Calculated properties

Q: What does DFT-PBEsol give for PbAgTeF (space group P4/nmm) (remark: doubtful)?
A: The reciprocal of the direction-averaged inverse hole effective mass is 0.554 mₑ.

Task: estimate the SCAN+rVV10 result for rhombohedral Mg₂Zn₂S₃Se (space group No. 160).
Answer: reciprocal of the direction-averaged inverse hole effective mass 0.636 mₑ and median energy of optical transitions 6.918 eV

Q: What does rev-vdW-DF2 give for cubic NaCaPbNbO₆ (space group No. 216) (using the NaSrPbNbO₆ cell parameters) (remark: doubtful)?
A: The reciprocal of the direction-averaged inverse hole effective mass is 1.479 mₑ.

Q: What does mBEEF give for monoclinic In₂S₃ (diindium trisulfide) (space group No. 9)?
A: The reciprocal of the direction-averaged inverse hole effective mass is 1.196 mₑ.

Q: What does DFT-r2SCAN give for Pb3STe2 (space group Immm) (+1.5% biaxial strain in the (010) plane)?
A: The reciprocal of the direction-averaged inverse hole effective mass is 0.146 mₑ, the total energy per atom referenced to zero strain is 5.321 meV per atom and the average of the two in-plane principal stresses (tension taken as positive) is 1.731 GPa.

Q: What does rev-vdW-DF2 give for rhombohedral COSe (space group No. 160) (at p = 4 GPa)?
A: The reciprocal of the direction-averaged inverse hole effective mass is 1.531 mₑ.

Q: What does DFT-r2SCAN give for tetragonal YBiO₄ (space group No. 141) (remark: doubtful)?
A: The reciprocal of the direction-averaged inverse hole effective mass is 1.309 mₑ.

Q: What does DFT-PBEsol give for monoclinic GaNbO₄ (gallium orthoniobate) (space group No. 12) (remark: doubtful)?
A: The reciprocal of the direction-averaged inverse hole effective mass is 2.386 mₑ.

Task: estimate the rVV10 result for triclinic C₁₈H₁₂N₄ (space group No. 2) (at p = 0.5 GPa) (remark: doubtful).
Answer: reciprocal of the direction-averaged inverse hole effective mass 0.663 mₑ

Q: What does LDA (VWN) give for cubic strontium tin oxide (space group No. 221) (remark: doubtful)?
A: The reciprocal of the direction-averaged inverse hole effective mass is 0.983 mₑ.

Q: What does DFT-r2SCAN give for triclinic C₁₀H₂₀MgO₁₂ (space group No. 2) (at p = 1.5 GPa)?
A: The reciprocal of the direction-averaged inverse hole effective mass is 3.880 mₑ.

Q: What does DFT (LDA) give for monoclinic Ba₂PbZr₃O₉ (space group No. 5) (+3.6% biaxial strain in (100), no Poisson relaxation)?
A: The reciprocal of the direction-averaged inverse hole effective mass is 1.465 mₑ.

Task: estimate the DFT-r2SCAN result for monoclinic Rb₂LaInTe₄ (space group No. 10).
Answer: reciprocal of the direction-averaged inverse hole effective mass 0.429 mₑ, polycrystalline shear modulus in the Voigt-Reuss-Hill approximation 13.22 GPa, Hill Young's modulus E_H 34.18 GPa, VRH Poisson's ratio 0.292 and aggregate compressional wave velocity V_P 3.012 km s⁻¹

Task: estimate the DFT (LDA) result for triclinic AsOI (space group No. 2).
Answer: reciprocal of the direction-averaged inverse hole effective mass 1.322 mₑ

Task: estimate the DFT-PBEsol result for Rb2TaNbO6 (space group Imm2) (remark: doubtful).
Answer: reciprocal of the direction-averaged inverse hole effective mass 1.581 mₑ

Task: estimate the DFT-r2SCAN result for tetragonal TiO₂ (titanium(IV) oxide) (space group No. 88) (using the NbO₂ cell parameters).
Answer: reciprocal of the direction-averaged inverse hole effective mass 2.051 mₑ and frequency of the highest optical mode at Γ in the computed cell 775.4 cm^-1
Experimentally, unstrained TiO2 (anatase, I41/amd) has a hole mass of 0.8 m_e (298 K).

Q: What does revTPSS give for tetragonal Pb₂ZrTiO₆ (lead zirconate titanate 50/50) (space group No. 123)?
A: The reciprocal of the direction-averaged inverse hole effective mass is 0.437 mₑ.

Task: estimate the DFT (LDA) result for rhombohedral ordered Ga₀.₄Al₀.₆P (space group No. 160).
Answer: reciprocal of the direction-averaged inverse hole effective mass 0.264 mₑ

Task: estimate the HISS result for a sheet of WMoS3Se (+2% uniaxial strain in its plane, at right angles to a shortest lattice vector, other dimensions held) (remark: doubtful).
Answer: reciprocal of the direction-averaged inverse hole effective mass 2.022 mₑ

Task: estimate the GLLB-SC result for Ga2TeSe4 (space group I4/m) (+2% uniaxial strain along [001]).
Answer: reciprocal of the direction-averaged inverse hole effective mass 1.471 mₑ

Q: What does SCAN give for orthorhombic Li₃NbS₂Se₂ (space group No. 35) (remark: doubtful)?
A: The reciprocal of the direction-averaged inverse hole effective mass is 1.908 mₑ.

Q: What does r2SCAN+rVV10 give for tetragonal KHCl₂ (space group No. 140) (remark: doubtful)?
A: The reciprocal of the direction-averaged inverse hole effective mass is 1.338 mₑ.

Q: What does TASK give for tetragonal lead(II) titanate (space group No. 99) (+2.25% [110]/[001] shear strain)?
A: The reciprocal of the direction-averaged inverse hole effective mass is 0.628 mₑ.

Task: estimate the DFT-r2SCAN result for orthorhombic ordered Sn₀.₇₅Ge₀.₂₅O₂ (space group No. 47) ((010) in-plane biaxial strain of -0.5%).
Answer: reciprocal of the direction-averaged inverse hole effective mass 1.550 mₑ, total energy per atom referenced to zero strain 1.170 meV per atom and average of the two in-plane principal stresses (tension taken as positive) -2.785 GPa